Calculated properties

* ordered Zr<sub>2</sub>In<sub>0.5</sub>Ga<sub>0.5</sub> [I422]: PET-OMAD-S (machine-learned potential) Voigt–Reuss–Hill shear modulus 52.57 GPa, VRH-averaged elastic modulus E 134.2 GPa, single-crystal elastic constant C11 160.7 GPa, single-crystal elastic constant C12 53.51 GPa, single-crystal elastic constant C13 78.39 GPa, single-crystal elastic constant C33 158.9 GPa
* zirconium molybdenum selenide ZrMoSe<sub>4</sub> [P-6m2]: DFT-LDA Voigt–Reuss–Hill shear modulus 20.27 GPa, VRH-averaged elastic modulus E 53.25 GPa, single-crystal elastic constant C11 133.2 GPa, single-crystal elastic constant C12 59.80 GPa, single-crystal elastic constant C13 13.90 GPa, single-crystal elastic constant C33 52.71 GPa
* RbLi₂Bi [#59]: GGA-PBEsol Voigt–Reuss–Hill shear modulus 10.25 GPa, VRH-averaged elastic modulus E 25.26 GPa, ω<sub>max</sub>(Γ) of the simulation cell 377.6 cm⁻¹, Voigt-Reuss-Hill Poisson ratio ν<sub>VRH</sub> 0.232, polycrystalline longitudinal elastic wave velocity v<sub>l</sub> 2.637 km s⁻¹, polycrystalline transverse sound velocity 1.557 km s⁻¹
* ZnV<sub>4</sub>C<sub>2</sub>S [P-6m2]: SevenNet-0 (machine-learned potential) Voigt–Reuss–Hill shear modulus 44.18 GPa, VRH-averaged elastic modulus E 120.3 GPa, single-crystal elastic constant C11 191.0 GPa, single-crystal elastic constant C12 122.8 GPa, single-crystal elastic constant C13 112.3 GPa, single-crystal elastic constant C33 233.1 GPa
* orthorhombic PbBr<sub>2</sub>, under 2 GPa: r²SCAN Voigt–Reuss–Hill shear modulus 11.44 GPa, VRH-averaged elastic modulus E 30.98 GPa, Voigt-Reuss-Hill Poisson ratio ν<sub>VRH</sub> 0.353, polycrystalline longitudinal elastic wave velocity v<sub>l</sub> 2.695 km s⁻¹, polycrystalline transverse sound velocity 1.283 km s⁻¹
* Ba3La [Pmm2]: PET-OMAD-S (machine-learned potential) Voigt–Reuss–Hill shear modulus 6.43 GPa, VRH-averaged elastic modulus E 16.07 GPa, Voigt-Reuss-Hill Poisson ratio ν<sub>VRH</sub> 0.251, polycrystalline longitudinal elastic wave velocity v<sub>l</sub> 2.011 km s⁻¹, polycrystalline transverse sound velocity 1.160 km s⁻¹, θ<sub>D</sub> from the mean sound velocity 105.6 K
* In2ScAlO6 [R-3]: PET-OMat-S (machine-learned potential) Voigt–Reuss–Hill shear modulus 81.42 GPa, VRH-averaged elastic modulus E 205.5 GPa, single-crystal elastic constant C11 313.5 GPa, single-crystal elastic constant C12 125.1 GPa, single-crystal elastic constant C13 65.18 GPa, single-crystal elastic constant C33 204.5 GPa
* Mg-Rh-Pd-In compound Mg<sub>3</sub>Rh<sub>2</sub>PdIn<sub>3</sub> [P-62m]: PET-OMat-S (machine-learned potential) Voigt–Reuss–Hill shear modulus 31.81 GPa, VRH-averaged elastic modulus E 85.09 GPa, single-crystal elastic constant C11 144.2 GPa, single-crystal elastic constant C12 74.57 GPa, single-crystal elastic constant C13 69.62 GPa, single-crystal elastic constant C33 94.09 GPa